Computed values

Crystal, Symmetry, Case, Method, Result
GaInZn, -, "thin film exposing the (001) face, ~12 Å thick, indexed on the ordered crystal's axes, outermost Ga replaced by Cd", DFT (PBEsol), average nearest-neighbour interatomic distance 2.665 Å; vertical height h between the lowest and highest atoms 11.09 Å; distance from a substituted site to the nearest host atom in the film 2.702 Å
Mo2Ru4CuAl, R-3m, "(11-20) surface, 4.3 Å film", r2SCAN meta-GGA, average nearest-neighbour interatomic distance 2.458 Å; separation of the film's two opposite outermost atomic planes 2.532 Å; closest atom–atom distance 2.392 Å
ZrCoGe, Pnma, "(001) surface, 3.6 Å film", r2SCAN meta-GGA, average nearest-neighbour interatomic distance 2.435 Å; separation of the film's two opposite outermost atomic planes 2.243 Å; closest atom–atom distance 2.306 Å
Ag2GeS3, Cc, "(010) surface, 12.1 Å film", r2SCAN meta-GGA, average nearest-neighbour interatomic distance 2.294 Å; separation of the film's two opposite outermost atomic planes 11.12 Å; closest atom–atom distance 2.150 Å